Simulation summary

Task: estimate the r²SCAN result for Dy2AuAl6Si4 (R-3m).
Answer: ρ$_{calc}$ 5.22 g/cm³, formation energy ΔE$_{cp}$ relative to the most competing phases -2 meV/atom and D(E$_F$) 0.21 per eV per atom

Q: What does r²SCAN give for SrTe2O6 (Ima2)?
A: The calculated direct gap E$_g$^dir is 2.59 eV.

Task: estimate the GGA-PBE result for Zr$_2$InC MAX phase (wavelength: 500, thickness: 10).
Answer: C* (CIE L*C*h) 6, solar absorption efficiency of a flat surface 48 %, T$_{vis}$ (daylight, 10 nm thick film) 24 %, bandwidth of hyperbolic dispersion 0.00 eV and 500 nm reflectivity contrast between light polarizations 4 points

Q: What does r²SCAN give for cubic ScTc$_3$C (Pm$\bar{3}$m)?
A: The ρ$_{calc}$ is 8.30 g/cm³, the cohesive energy is 6.20 eV per atom and the D(E$_F$) is 0.624 per eV per atom.